DFT results

[PBE0-D3(BJ)//ωB97X-D3(BJ)] the gas-phase oxidative addition Ir(EtCp) + SiH2Cl2 → Ir(SiH2Cl)(EtCp)Cl (remark: the same calculation in ωB97M-V missed its lab check on transition metals' reaction enthalpies; strong spin-orbit coupling is left out): reaction enthalpy at 298 K = -328.9 kJ/mol
[PBE0-D3(BJ)//ωB97X-D3(BJ)] the gas-phase protolysis NbCl5 + (CH3)3CNH2 → Nb((CH3)3CNH)Cl4 + HCl (remark: the same calculation in ωB97M-V missed its lab check on transition metals' reaction enthalpies): reaction enthalpy at 298 K = 9.1 kJ/mol
[r2SCAN-D4//PBE0-D3(BJ)] the gas-phase reaction V(OEt)4 + NH3 → V(NH2)(OEt)3 + EtOH (remark: not checked against measurements): reaction enthalpy at 298 K = 52.6 kJ/mol
[rev-vdW-DF2//PBE0-D3(BJ)] gas-phase reaction Al(Me-amd)(CH3)2 → Al(CH3NC(CH2)NCH3)(CH3) + CH4, Me-amd: N,N'-dimethylacetamidinate (remark: not checked against measurements): reaction enthalpy at 298 K = 125.1 kJ/mol
[ωB97M(2)//PBE0-D3(BJ)] the gas-phase reaction Si(NMe2)4 + H2O → Si(NMe2)3(OH) + HNMe2 (remark: not checked against measurements): reaction enthalpy at 298 K = -40.3 kJ/mol
[r2SCAN-D4//PBE0-D3(BJ)] gas-phase reaction Mo(O)HF2 → MoOF + HF (remark: not checked against measurements): reaction enthalpy at 298 K = 249.5 kJ/mol
[ωB97M(2)//PBE0-D3(BJ)] gas-phase reaction SnEtCl3 → SnHCl3 + C2H4 (remark: not checked against measurements): reaction enthalpy at 298 K = 135.5 kJ/mol
[r2SCAN+rVV10//PBE0-D3(BJ)] gas-phase reaction SiBr3N(CH3)2 → CH3NCH2 + SiHBr3 (remark: not checked against measurements): reaction enthalpy at 298 K = 170.6 kJ/mol
[PBE0-D3(BJ)] gas-phase reaction MoO2Et2 → MoO2HEt + C2H4 (remark: not checked against measurements): reaction enthalpy at 298 K = 135.3 kJ/mol, reaction entropy at 298 K and 1 bar = 137 J/(mol K)
[CCSD(T)//PBE0-D3(BJ)] gas-phase reaction CrO2(OtBu)2 → CrO2(OH)(OtBu) + Me2C=CH2 (remark: not checked against measurements): reaction enthalpy at 298 K = 87.7 kJ/mol
[ωB97M-V//PBE0-D3(BJ)] the gas-phase reaction InMe2(dmp) + NH3 → InMe(NH2)(dmp) + CH4, dmp: 3-dimethylaminopropyl (remark: not checked against measurements): reaction enthalpy at 298 K = -39.1 kJ/mol, Gibbs energy of reaction at 298 K and 1 bar = -35 kJ/mol, Gibbs energy of reaction at 500 K and 1 bar = -33 kJ/mol, Gibbs energy of reaction at 700 K and 1 bar = -31 kJ/mol
[PBE0-D3(BJ)//ωB97X-D3(BJ)] Ru(CO)3 + H2 → RuH2(CO)3 (gas phase, oxidative addition) (remark: the same calculation in ωB97M-V missed its lab check on transition metals' reaction enthalpies): reaction enthalpy at 298 K = -122.8 kJ/mol
[PBE0-D3(BJ)] gas-phase reaction Ru(EtCp)Me(CO)2 + H2 → Ru(EtCp)H(CO)2 + CH4 (remark: not checked against measurements): reaction enthalpy at 298 K = -87.9 kJ/mol, reaction entropy at 298 K and 1 bar = 26 J/(mol K)
[ωB97M-V//ωB97X-D3(BJ)] insertion TaCl5(g) + SiH2(g) → Ta(SiH2Cl)Cl4(g) (remark: this method missed its lab check on transition metals' reaction enthalpies; the bond is only partly broken in the product): reaction enthalpy at 298 K = -198.2 kJ/mol, Gibbs energy of reaction at 100 °C and 1 bar = -141.3 kJ/mol, Gibbs energy of reaction at 200 °C and 1 bar = -126.0 kJ/mol, Gibbs energy of reaction at 300 °C and 1 bar = -110.9 kJ/mol, Gibbs energy of reaction at 400 °C and 1 bar = -95.8 kJ/mol
[r2SCAN-D4//ωB97X-D3(BJ)] gas-phase abstraction Ni(tmeda)Cl2 + H → Ni(CH3N(CH2)CH2CH2N(CH3)CH3)Cl2 + H2, tmeda: tetramethylethylenediamine (remark: the same calculation in ωB97M-V missed its lab check on transition metals' reaction enthalpies; spin-contaminated): reaction enthalpy at 298 K = -121.0 kJ/mol
[PBE0-D3(BJ)] gas-phase reaction SiH2(NEt2)2 → SiH2(NHEt)(NEt2) + C2H4 (remark: not checked against measurements): reaction enthalpy at 298 K = 87.0 kJ/mol, reaction entropy at 298 K and 1 bar = 167 J/(mol K)
[PW6B95-D3(BJ)//ωB97X-D3(BJ)] the gas-phase reaction Ru(C2H5)Cp(CO) + Si(OH)3(Si(OH)3) → Ru(Si(OH)3)2(C2H5)Cp(CO), second reactant: a molecular model of an oxygen vacancy, which is an Si-Si bond; surface modeled: silica (remark: not checked against measurements): reaction enthalpy at 298 K = -154.7 kJ/mol
[PW6B95-D3(BJ)//ωB97X-D3(BJ)] protonolysis reaction RhCl(CO)2 + (CH3)3CNH2 → Rh((CH3)3CNH)(CO)2 + HCl in the gas phase (remark: the same calculation in ωB97M-V missed its lab check on transition metals' reaction enthalpies): reaction enthalpy at 298 K = 69.9 kJ/mol
[r2SCAN-D4//PBE0-D3(BJ)] gas-phase reaction SiHMe(OEt)2 → SiHMe(OH)(OEt) + C2H4 (remark: not checked against measurements): reaction enthalpy at 298 K = 62.0 kJ/mol
[ωB97M-V//ωB97X-D3(BJ)] abstraction reaction WCl5 + CH3 → WCl4 + CH3Cl in the gas phase (remark: this method missed its lab check on transition metals' reaction enthalpies; strong spin-orbit coupling is left out): reaction enthalpy at 298 K = -108.8 kJ/mol, Gibbs energy of reaction at 100 °C and 1 bar = -113.0 kJ/mol, Gibbs energy of reaction at 200 °C and 1 bar = -113.2 kJ/mol, Gibbs energy of reaction at 300 °C and 1 bar = -113.0 kJ/mol, Gibbs energy of reaction at 400 °C and 1 bar = -112.5 kJ/mol
[ωB97M-V//PBE0-D3(BJ)] gas-phase reaction WOI → WI + O (remark: not checked against measurements): reaction enthalpy at 298 K = 705.1 kJ/mol
[PBE0-D3(BJ)//ωB97X-D3(BJ)] exchange reaction MoO2Br2(g) + AlCl3(g) → MoO2BrCl(g) + AlBrCl2(g) (remark: not checked against measurements): reaction enthalpy at 298 K = 5.6 kJ/mol
[CCSD(T)//PBE0-D3(BJ)] gas-phase reaction MoI4 + H2 → MoHI3 + HI (remark: not checked against measurements): reaction enthalpy at 298 K = 119.8 kJ/mol
[optB88-vdW//PBE0-D3(BJ)] gas-phase reaction Al(CH3CH(CH2)CH3)2I → AlH(CH3CH(CH2)CH3)I + CH3C(CH2)CH3 (remark: the same calculation in ωB97M-V missed its lab check): reaction enthalpy at 298 K = 99.5 kJ/mol